{"formula": "Fm-3m Au(111) on P213 FeSi(110), fit 4", "xc": "r2SCAN+rVV10 with HSE06 band edges", "remark": "this method failed a lab check: a barrier's change between two metals on one substrate", "electron injection barrier [eV]": 0.792, "hole injection barrier [eV]": 0.663}
{"formula": "pyrite CuS₂ (100) covered by pyrite CoS₂ (100)", "xc": "r2SCAN+rVV10", "work of separation W_sep [J m⁻²]": 1.37, "d_min (film–substrate) [angstrom]": 2.27, "contact potential difference V_CPD [eV]": -0.226}
{"formula": "SbTa on amorphous ZrO2", "xc": "r2SCAN", "remark": "a learned potential made the glass; this method failed a lab check: effective work function on HfO₂", "effective work function (EWF) [eV]": 4.50}
{"formula": "hexagonal Ti₂GaC (0001) covered by cubic LaPb₃ (100)", "xc": "r2SCAN+rVV10", "work of separation W_sep [J m⁻²]": 2.91, "d_min (film–substrate) [angstrom]": 2.76, "contact potential difference V_CPD [eV]": -0.702}
{"formula": "bcc Cs (110) covered by α-Al (100)", "xc": "r2SCAN+rVV10", "work of separation W_sep [J m⁻²]": 0.708, "d_min (film–substrate) [angstrom]": 3.46, "contact potential difference V_CPD [eV]": 2.22}
{"formula": "GeBi2Te4 on WSTe", "xc": "HSE06 with r2SCAN's spin-orbit shift", "remark": "unreliable, as it has next to no gap", "theoretical Eg(bottom layer) [eV]": 1.65}
{"formula": "orthorhombic ZnGeN₂ (010)/anosovite-type Ta₃N₅ (110) interface", "xc": "r2SCAN+rVV10 with HSE06 band edges", "valence band lineup (film measured from the substrate) [eV]": -0.282, "conduction band lineup (film measured from the substrate) [eV]": 0.748}
{"formula": "Fm-3m AcH2(110) on C2/m BaBiO3(10-1)", "xc": "r2SCAN+rVV10", "d_min (film–substrate) [angstrom]": 2.40, "interface dipole [eV]": -2.44}
{"formula": "Im-3m W(110) on Fd-3m Ca2Nb2O7(110)", "xc": "r2SCAN+rVV10 with HSE06 band edges", "remark": "this method failed a lab check: a barrier's change between two metals on one substrate", "electron injection barrier [eV]": 0.425, "hole injection barrier [eV]": 2.50}
{"formula": "Mn1 Ni2 Te3", "sg": "P2₁/m, #11", "xc": "r2SCAN", "theoretical Eg [eV]": 0.00}
{"formula": "tetragonal CuInS₂ (110) covered by orthorhombic LaAsTe (100)", "xc": "r2SCAN+rVV10", "work of separation W_sep [J m⁻²]": 1.07, "d_min (film–substrate) [angstrom]": 2.61, "interface dipole [eV]": -2.62}
{"formula": "N1 Ti1 Zr3", "sg": "C2/m, #12", "xc": "r2SCAN", "ΔHf [eV/atom]": -0.78}
{"formula": "Cmcm V2B3(111) on P-3m1 SnSe2(0001)", "xc": "r2SCAN+rVV10", "d_min (film–substrate) [angstrom]": 1.97, "interface dipole [eV]": -0.477}
{"formula": "tetragonal SrO₂ (001) covered by cubic SrHg (100)", "xc": "r2SCAN+rVV10", "remark": "this method failed a lab check: work of separation", "work of separation W_sep [J m⁻²]": 3.77}
{"formula": "orthorhombic InI (001) covered by rhombohedral BaTiF₆ (112̄0), lattice match 3", "xc": "r2SCAN+rVV10", "work of separation W_sep [J m⁻²]": 0.379, "d_min (film–substrate) [angstrom]": 2.66, "interface dipole [eV]": -0.223}
{"formula": "TiN (001)/Ti-terminated Ti₂SnC (0001)", "xc": "r2SCAN+rVV10", "work of separation W_sep [J m⁻²]": 2.99, "equilibrium interfacial distance d0 [angstrom]": 2.12}
{"formula": "trigonal ZrSe₂ (0001)/cubic Tl₂PtCl₆ (111) interface", "xc": "r2SCAN+rVV10 with HSE06 band edges", "valence band lineup (film measured from the substrate) [eV]": 1.18, "conduction band lineup (film measured from the substrate) [eV]": -0.532}
{"formula": "junction between InAs and In₀.₆₂₅Al₀.₃₁₂₅Ga₀.₀₆₂₅As, pseudomorphic on GaSb(001)", "xc": "HSE06+SOC", "conduction band lineup (second layer measured from the first layer) [eV]": 0.379, "valence band lineup (first layer measured from the second layer) [eV]": 0.0337, "theoretical Eg(first layer) [eV]": 0.263, "theoretical Eg(second layer) [eV]": 0.675}
{"formula": "orthorhombic CaSO₄ (100) covered by tetragonal Bi₂O₂Te (101)", "xc": "r2SCAN+rVV10", "work of separation W_sep [J m⁻²]": 0.268, "d_min (film–substrate) [angstrom]": 2.96, "interface dipole [eV]": -0.132}
{"formula": "I4/mmm In(001) on Cmcm NiB(111), fit 4", "xc": "r2SCAN+rVV10", "work of separation W_sep [J m⁻²]": 1.60, "d_min (film–substrate) [angstrom]": 2.49, "contact potential difference V_CPD [eV]": -1.40}
{"formula": "Im-3m Nb(110) on R3m GeTe(11-20)", "xc": "r2SCAN+rVV10", "remark": "this method failed a lab check: work of separation", "work of separation W_sep [J m⁻²]": 2.62}
{"formula": "cubic CeO₂ (111)/tetragonal CaMoO₄ (112) interface", "xc": "r2SCAN+rVV10 with HSE06 band edges", "valence band lineup (film measured from the substrate) [eV]": 0.296, "conduction band lineup (film measured from the substrate) [eV]": -1.05}
{"formula": "junction between Zn₀.₃₇₅Cd₀.₆₂₅S₀.₀₆₂₅Se₀.₉₃₇₅ and In₀.₁₈₇₅Al₀.₈₁₂₅As₀.₅Sb₀.₅, pseudomorphic on ZnS₀.₂₅Te₀.₇₅(110)", "xc": "HSE06+SOC", "remark": "this method failed a lab check: barrier for electrons", "conduction band lineup (second layer measured from the first layer) [eV]": 0.805}
{"formula": "Cd1 Ge2 P4 Zn1", "sg": "I4̄, #82", "xc": "r2SCAN", "bulk modulus B [GPa]": 79}
{"formula": "Ti on top of In₂AsP (110)", "xc": "r2SCAN", "interface energy per unit area [J m⁻²]": -1.66}
{"formula": "Ta on top of AlGaSb₂ (001)", "xc": "r2SCAN", "interface energy per unit area [J m⁻²]": 0.772}
{"formula": "amorphous CaO on GaN", "xc": "r2SCAN with hybrid band edges", "remark": "a learned potential made the glass; this method failed a lab check: barrier for electrons", "conduction band lineup (insulator measured from the semiconductor) [eV]": 1.03, "experiment": "the interface of GaN with CaO: conduction band offset = 2.5 eV (CaO's edge is the higher, film, XPS)"}
{"formula": "monoclinic Y₂SiO₅ (101̄) covered by cubic NiAl (111)", "xc": "r2SCAN+rVV10", "d_min (film–substrate) [angstrom]": 1.81, "interface dipole [eV]": 0.843}
{"formula": "ScSi on CdS(10-10)", "xc": "r2SCAN with HSE06 band edges", "remark": "this method failed a lab check: a barrier's change between two contacts on one III–V crystal; this method failed a lab check: a barrier's change between two nitrides or other such compounds on Si or Ge", "electron injection barrier [eV]": -0.151, "hole injection barrier [eV]": 2.31}
{"formula": "tetragonal Sr₄P₂O (001)/C-type Lu₂O₃ (100) interface", "xc": "r2SCAN+rVV10 with HSE06 band edges", "valence band lineup (film measured from the substrate) [eV]": 3.93, "conduction band lineup (film measured from the substrate) [eV]": 0.121}
{"formula": "Ni1 O4 Te1", "sg": "P2₁/c, #14", "xc": "r2SCAN+U", "bulk modulus B [GPa]": 164}
{"formula": "P4/mmm NbRu(110) on Cc Cu2GeSe3(010)", "xc": "r2SCAN+rVV10", "d_min (film–substrate) [angstrom]": 2.44, "interface dipole [eV]": -0.205}